{"compound": "Mg2RhAl3", "space_group": "P63/mmc", "system": "(10-10) slab, slab thickness = 4.5 Å", "method": "r2SCAN", "density of states within about 0.2 eV of the Fermi level [states/eV per atom]": 0.546}
{"compound": "BiSbSeTe2", "space_group": "R-3m", "system": "free-standing 2D crystal, 3-layer", "method": "MS0", "remark": "doubtful", "electron affinity [eV]": 4.55}